{"compound": "Zr-doped GaN (P63mc, 6.25% of Ga sites substituted, 2.7×10²¹ cm⁻³)", "system": "neutral dopants on a regular lattice, r2SCAN cell of the dopant-free crystal, SOC off", "method": "DFT-r2SCAN", "remark": "not checked against measurements; dopant states pin the Fermi level, so the carrier count is an estimate", "mean energy of the lowest Zr d resonance in the majority spin channel of the conduction band relative to the VBM [eV]": 4.01, "bottom of the lowest majority-spin Zr d level in the conduction band, above the valence band edge [eV]": 3.88, "top of the lowest Zr d level in the majority-spin channel of the conduction band above the valence band maximum [eV]": 4.12, "fractional occupation of the lowest-energy majority-spin Zr d level in the CB [%]": 23, "Zr-projected weight of the lowest spin-majority Zr d state in the conduction band [%]": 66}